encounter complex of TiI₄ and HN(CH₃)₂ in the gas-phase protolysis yielding Ti(N(CH₃)₂)I3 and HI, 2S+1 = 1; ωB97X-D3(BJ); H–I distance (bond formed in the reaction): 3.10 Å; Mayer bond order (MBO) of the H–I bond created during the reaction: 0.00
gas-phase protolysis transition state [TiI₄···HN(CH₃)₂]‡ leading to Ti(N(CH₃)₂)I3 + HI, reaction path with 2S+1 = 1; ωB97X-D3(BJ); distance between the H and I atoms of the bond being made: 1.85 Å; MBO of the forming H–I bond: 0.72